First-principles data

Within PBEsol, TiMo2TaSi4 [Pmm2] (+1.5% [010] uniaxial strain) is found to have a wavenumber of the lowest-lying optical phonon at the Brillouin zone centre (negative if imaginary) of 96.81 1/cm.

Within r2SCAN, RbHgInBr6 [P312] is found to have a wavenumber of the lowest-lying optical phonon at the Brillouin zone centre (negative if imaginary) of 28.12 1/cm, a direction-averaged optical dielectric constant of 3.240 and a polarization-averaged long-wavelength refractive index of 1.800.

Within PET-OMat-S (machine-learned potential), PdNi2Sn [P4/mmm] is found to have a wavenumber of the lowest-lying optical phonon at the Brillouin zone centre (negative if imaginary) of 114.9 1/cm.

Within r2SCAN+D3(BJ), BiPS2I2 [Pm] (in the BiPSe2I2 lattice) is found to have a wavenumber of the lowest-lying optical phonon at the Brillouin zone centre (negative if imaginary) of -257.3 1/cm.

CsCl-type nickel monoaluminide (-1% [110] uniaxial strain) was studied in EAM (force field), where its wavenumber of the lowest-lying optical phonon at the Brillouin zone centre (negative if imaginary) equals 320.1 1/cm.

AgAlSn [F-43m] was studied in PET-OMat-S (machine-learned potential), where its wavenumber of the lowest-lying optical phonon at the Brillouin zone centre (negative if imaginary) equals 133.8 1/cm.

AgHg2BTe4 [I-4] was studied in r2SCAN, where its wavenumber of the lowest-lying optical phonon at the Brillouin zone centre (negative if imaginary) equals 17.85 1/cm.

Within r2SCAN, MgHgSn2As3P [P1] (+2.25% biaxial strain in (001), no Poisson relaxation) is found to have a wavenumber of the lowest-lying optical phonon at the Brillouin zone centre (negative if imaginary) of 41.53 1/cm.

Within PET-OMAD-S+D3(BJ) (machine-learned potential), Bi4Sb2S3 [P-3m1] is found to have a wavenumber of the lowest-lying optical phonon at the Brillouin zone centre (negative if imaginary) of 27.65 1/cm.

Within PBEsol, silver sesquioxide [Fdd2] (-1.5% [001] uniaxial strain) is found to have a wavenumber of the lowest-lying optical phonon at the Brillouin zone centre (negative if imaginary) of 104.4 1/cm.

Within PET-OMat-S (machine-learned potential), CoNi3 [I4/mmm] is found to have a wavenumber of the lowest-lying optical phonon at the Brillouin zone centre (negative if imaginary) of 207.6 1/cm.

Within PBEsol, CaAuAgIn [F-43m] is found to have a wavenumber of the lowest-lying optical phonon at the Brillouin zone centre (negative if imaginary) of 62.75 1/cm.

Ga2Al2N3P [P3m1] (-0.8% isotropic strain within the (0001) plane) was studied in PBEsol, where its wavenumber of the lowest-lying optical phonon at the Brillouin zone centre (negative if imaginary) equals 69.58 1/cm.

NaLi4NBr2 [R-3m] was studied in r2SCAN, where its wavenumber of the lowest-lying optical phonon at the Brillouin zone centre (negative if imaginary) equals 71.36 1/cm, its direction-averaged optical dielectric constant equals 3.558, its polarization-averaged long-wavelength refractive index equals 1.886 and its linear birefringence (e-ray index minus o-ray index) equals 0.001.

Pb5Se4Te [R-3m] (-1% isotropic strain within the (0001) plane) was studied in r2SCAN, where its wavenumber of the lowest-lying optical phonon at the Brillouin zone centre (negative if imaginary) equals 23.28 1/cm.

Sc4PAs3 [Cmmm] (-3% [010] uniaxial strain) was studied in PET-OMat-S (machine-learned potential), where its wavenumber of the lowest-lying optical phonon at the Brillouin zone centre (negative if imaginary) equals 112.1 1/cm.